Computed values

a-InGaZnO4 obtained at a quenching rate of 270 K ps⁻¹, metal with the most spin at an O vacancy (charge +1)
functional: HSE06 on r2SCAN geometries
remark: not checked against measurements; a learned potential made the glass; this method's Ga and In couplings were 30 to 70% too small in two measured radicals; the isotropic part lacks core polarization; such forms are almost never the stable ones; most sites may ionize in a larger cell; some sites aren't minima in HSE06
isotropic ¹¹⁵In hyperfine coupling (mean over 13 sites where that is In): 3189 MHz
minimum isotropic ¹¹⁵In hyperfine coupling constant among 13 sites where that atom is In: 1656 MHz
highest ¹¹⁵In Fermi contact hyperfine coupling over 13 sites where the metal in question is In: 5603 MHz
scatter (1σ) of the isotropic ¹¹⁵In hyperfine coupling (over 13 sites where that is In): 1340 MHz
isotropic ¹¹⁵In hyperfine coupling (mean over the 9 sites where it's bonded to 4 O): 3213 MHz
isotropic ¹¹⁵In hyperfine coupling (mean over the 3 sites where it's bonded to 5 O): 3417 MHz